{"compound": "tetragonal Sr2SbBr", "space_group": "I4_1/amd", "method": "SevenNet-0 (machine-learned potential)", "B_0 [GPa]": 43}
{"compound": "tetragonal YPd7Si2(100) surface", "space_group": "I4/mmm", "system": "4.0 Å film", "method": "DFT (r2SCAN)", "WF [eV]": 4.20}
{"compound": "tetragonal CaLa2Cu3", "space_group": "P4/mmm", "system": "hafnium substitutional on lanthanum (Hf_La), 1 in 8", "method": "rMS-RPBEl", "remark": "doubtful: it includes the strain energy of another functional's geometry", "substitution energy E_sub [eV]": 0.07}
{"compound": "monoclinic Ti10PdPt", "space_group": "C2/m", "method": "DFT-PBEsol", "shear sound speed (polycrystalline) [km/s]": 2.343, "Debye temperature (elastic) [K]": 312.8}
{"compound": "tetragonal CeCuOTe(100) surface", "space_group": "P4/nmm", "system": "4.0 Å film", "method": "HSEsol", "net magnetic moment μ [μB/atom]": 0.25}
{"compound": "tetragonal BaCaSb", "space_group": "P4/nmm", "method": "r2SCAN-L", "average DOS within approximately ±0.4 eV of the Fermi level [states/eV per atom]": 1.159}
{"compound": "orthorhombic Ta3WMo4Ru4Pt4", "space_group": "Immm", "method": "hybrid DFT (HSE06)", "formation energy per atom [eV per atom]": -0.38}
{"compound": "orthorhombic Y2Ni2Sn", "space_group": "Immm", "method": "DFT (LDA)", "remark": "doubtful: it includes the strain energy of another functional's geometry", "formation energy per atom [eV per atom]": -0.62}
{"compound": "hexagonal WO3", "space_group": "P6/mmm", "system": "Si substituting for O (site 1 of 2), 11.1% Si", "method": "DFT-PBEsol", "remark": "doubtful", "doped-site bond distance d_avg, averaged over the 2 nearest neighbours [angstrom]": 1.767}
{"compound": "CsH2SI", "space_group": "P21/m", "system": "Se substituting for I, 1 in 6", "method": "DFT (r2SCAN)", "unit cell dimension a [angstrom]": 5.544, "lattice parameter b [angstrom]": 10.63, "cell length c [angstrom]": 5.828, "doped-site bond distance d_avg, averaged over the 2 nearest neighbours [angstrom]": 2.469, "change in average atomic volume [%]": -1.852}
{"compound": "hexagonal BaPd6Si4", "space_group": "P-6m2", "system": "indium substitutional on silicon (In_Si) (8-fold site), 1 in 12", "method": "BEEF-vdW", "average DOS within approximately ±0.4 eV of the Fermi level [states/eV per atom]": 0.416}
{"compound": "PtZn3", "system": "(100) film, about 8 Å thick", "method": "hybrid DFT (HSE06)", "calculated band-gap energy [eV]": 0.00}
{"compound": "tetragonal FeZn2", "space_group": "I4/mmm", "method": "DFT-PBEsol", "average DOS within approximately ±0.2 eV of the Fermi level [states/eV per atom]": 0.395, "average Fermi velocity [10⁵ m/s]": 5.510, "spin polarisation near the Fermi level [%]": -9.28, "max. atomic spin moment m_s [μB]": 2.298}
{"compound": "trigonal RbCaVCl6", "space_group": "P312", "system": "neutral rubidium self-interstitial (Rb_i), 27-atom cell", "method": "hybrid DFT (HSE06)", "calculated gap between the highest occupied and lowest unoccupied levels [eV]": 2.929, "net spin magnetic moment per cell [μB]": 7, "max. atomic spin moment m_s [μB]": 2.026}
{"compound": "Li2SiO3", "space_group": "Cmc21", "system": "(110) surface, 14.0 Å film", "method": "r2SCAN+D3(BJ)", "calculated smallest direct gap [eV]": 5.066}
{"compound": "tetragonal YSc4", "space_group": "I4/mmm", "system": "neutral vacant yttrium site (Va_Y), 25-atom cell", "method": "HISS", "average DOS within approximately ±0.4 eV of the Fermi level [states/eV per atom]": 1.342}
{"compound": "tetragonal BaCaNi2Si2", "space_group": "P4mm", "system": "lutetium substitutional on barium (Lu_Ba), 1 in 4", "method": "MACE-MPA-0 (machine-learned potential)", "substitution energy E_sub [eV]": -0.25}
{"compound": "rhombohedral NiSnSb", "space_group": "R-3m", "method": "optB88-vdW", "average DOS within approximately ±0.4 eV of the Fermi level [states/eV per atom]": 0.511}
{"compound": "orthorhombic La2In(001) surface", "space_group": "Pnma", "system": "4.9 Å film", "method": "DFT-PBEsol", "γ_surf [J/m2]": 1.01}
{"compound": "La2Au3Cu", "space_group": "Pmm2", "system": "Ni substituting for Au (next to 3 Au), 1 in 12", "method": "SG4", "average DOS within approximately ±0.4 eV of the Fermi level [states/eV per atom]": 0.695}
{"compound": "tetragonal LaRuAsO(100) surface", "space_group": "P4/nmm", "system": "6.1 Å film", "method": "DFT-PBEsol", "average DOS within approximately ±0.2 eV of the Fermi level [states/eV per atom]": 0.556}
{"compound": "monoclinic ZrSSe", "space_group": "P2/m", "system": "neutral vacant sulfur site (Va_S), 24-atom cell, from the pure elements", "method": "HSE06+D3(BJ)", "remark": "doubtful: it includes the strain energy of another functional's geometry", "defect formation enthalpy ΔH_f [eV]": 4.10}
{"compound": "tetragonal Mg2CdZnO4", "space_group": "P4/mmm", "system": "neutral vacant oxygen site (Va_O) (next to 4 Cd and 2 Zn), 32-atom cell, from the pure elements", "method": "DFT (r2SCAN)", "defect formation enthalpy ΔH_f [eV]": 3.24}
{"compound": "monoclinic AlInB4N2Sb4", "space_group": "Cm", "method": "DFT-PBEsol", "energy relative to the composition-weighted average of AlB2NSb2 and InB2NSb2 in their P3m1 forms [meV per atom]": -14.52}
{"compound": "Ti2TaIr", "system": "(110)-cut slab, about 9 Å thick", "method": "GAM", "WF [eV]": 4.13}
{"compound": "tetragonal WPt6Cu", "space_group": "P4/mmm", "system": "gallium substitutional on platinum (Ga_Pt) (next to 4 Cu and 8 Pt), 1 in 24", "method": "PET-OMat-S (machine-learned potential)", "substitution energy E_sub [eV]": -0.82}
{"compound": "tetragonal Fe4Al3B2", "space_group": "P4/mmm", "system": "cobalt substitutional on iron (Co_Fe) (14-fold site), 1 in 16", "method": "BEEF-vdW", "remark": "doubtful: it includes the strain energy of another functional's geometry", "substitution energy E_sub [eV]": -0.32}
{"compound": "Mg2Sc3Cu", "space_group": "P4/mmm", "system": "(110) surface, 9.2 Å film", "method": "hybrid DFT (HSE06)", "remark": "doubtful: it includes the strain energy of another functional's geometry", "γ_surf [J/m2]": 1.20}
{"compound": "orthorhombic SrPb2Te3", "space_group": "Immm", "method": "DFT-PBEsol", "static ε_r": 62.4}
{"compound": "HgZnTe2", "space_group": "Pna21", "system": "(100) surface, 3.8 Å film", "method": "DFT (r2SCAN)", "E_vac − E_CBM [eV]": 3.66}
{"compound": "fergusonite lanthanum niobate", "space_group": "C2/c", "system": "strontium substitutional on lanthanum (Sr_La), 1 in 4", "method": "BEEF-vdW", "net spin magnetic moment per cell [μB]": 0.999, "max. atomic spin moment m_s [μB]": 0.071}
{"compound": "tetragonal BaIr4Ge6", "space_group": "I-42m", "system": "neutral vacant germanium site (Va_Ge) (site 2 of 2), 33-atom cell", "method": "hybrid DFT (HSE06)", "average DOS within approximately ±0.4 eV of the Fermi level [states/eV per atom]": 0.197}